1. LiMnN [R-3m]: DFT-r2SCAN formation energy -0.51 eV/atom
2. chalcopyrite cadmium germanium arsenide [#122]: r2SCAN+D4 formation energy -0.14 eV/atom [expt.: formation enthalpy -64.8 kJ/mol]
3. orthorhombic ThSbTe [#71]: r2SCAN+D4 formation energy -1.18 eV/atom
4. Heusler LaAg2In: DFT-r2SCAN formation energy -0.40 eV/atom